Computed values

With PET-OMAD-S (machine-learned potential), we obtain for Y3Ag2In (space group P4/mmm, tetragonal) a lowest optical phonon at the zone centre (negative if imaginary) of 65.47 cm⁻¹.
With PET-OMat-S (machine-learned potential), we obtain for Ga3Al2AsBi4 (space group Imm2, orthorhombic) (on the lattice of Ga3Al2AsSb4) a lowest optical phonon at the zone centre (negative if imaginary) of 21.58 cm⁻¹.
Calculations on SnGeSi (space group P-3m1, trigonal) (+1.8% shear strain between [11-20] and [1-100]) with HSE06 yield a lowest optical phonon at the zone centre (negative if imaginary) of 44.69 cm⁻¹.
With PBEsol, we obtain for MgHgS2 (space group P3m1, trigonal) a lowest optical phonon at the zone centre (negative if imaginary) of 44.74 cm⁻¹.
With PBEsol, we obtain for LaScGe2O7 (space group C2, monoclinic) a lowest optical phonon at the zone centre (negative if imaginary) of 80.80 cm⁻¹, a mean electronic relative permittivity of 3.887 and a long-wavelength refractive index (mean over directions) of 1.972.
With HSE06, we obtain for BaAu2Sn (space group R-3m) a lowest optical phonon at the zone centre (negative if imaginary) of 51.55 cm⁻¹.
With PET-OMat-S+D3(BJ) (machine-learned potential), we obtain for Cs3KLi2P2 (space group Pm, monoclinic) a lowest optical phonon at the zone centre (negative if imaginary) of 46.37 cm⁻¹.
Calculations on RhPdO2 delafossite (-3% uniaxial strain along [11-20], other dimensions held) with PET-OMat-S (machine-learned potential) yield a lowest optical phonon at the zone centre (negative if imaginary) of 133.3 cm⁻¹.
Calculations on Be2Cd2STe3 (space group Pmm2, orthorhombic) (on the lattice of Be2Hg2STe3) with BLYP+D4 yield a lowest optical phonon at the zone centre (negative if imaginary) of 23.17 cm⁻¹.
With HSE06, we obtain for ZrSb2 (space group I4/mcm, tetragonal) a lowest optical phonon at the zone centre (negative if imaginary) of 53.11 cm⁻¹.
With PBEsol, we obtain for BaSbO3 (space group R-3, rhombohedral) a lowest optical phonon at the zone centre (negative if imaginary) of 12.11 cm⁻¹.
Calculations on Ba5Te3SSe (space group Cm) (+1.8% shear strain between [001] and [010]) with r²SCAN yield a lowest optical phonon at the zone centre (negative if imaginary) of 45.64 cm⁻¹.
Calculations on Mg2TiO4 (space group C2/m, monoclinic) (on the lattice of Mg2HfO4) with r2SCAN+D3(BJ) yield a lowest optical phonon at the zone centre (negative if imaginary) of -285.8 cm⁻¹, a mean electronic relative permittivity of 3.954 and a long-wavelength refractive index (mean over directions) of 1.988. Experimentally, unstrained Mg2TiO4 (cubic, Fd-3m) has a refractive index of 1.959 (at 589 nm).
With rVV10, we obtain for NSe2 (space group Im-3, cubic) a lowest optical phonon at the zone centre (negative if imaginary) of -30.30 cm⁻¹.
Calculations on InVO4 (space group I41/a, tetragonal) with PBEsol yield a lowest optical phonon at the zone centre (negative if imaginary) of 126.9 cm⁻¹.
Calculations on BaCaAg2As2 (space group P-3m1, trigonal) (-1% biaxial strain in the (11-20) plane) with PBEsol yield a lowest optical phonon at the zone centre (negative if imaginary) of 24.48 cm⁻¹.